compound & method & remark & heat of reaction ΔH at 298 K [kJ/mol] & Gibbs free energy of reaction at 100 °C and 1 bar [kJ/mol] & Gibbs free energy of reaction at 200 °C and 1 bar [kJ/mol] & Gibbs free energy of reaction at 300 °C and 1 bar [kJ/mol] & Gibbs free energy of reaction at 400 °C and 1 bar [kJ/mol] \\
\hline
the gas-phase addition MoO2I2 + HCl → MoO(OH)ClI2 & ωB97M-V//ωB97X-D3(BJ) & not checked against measurements & 5.0 & 55.8 & 69.5 & 83.2 & 96.7 \\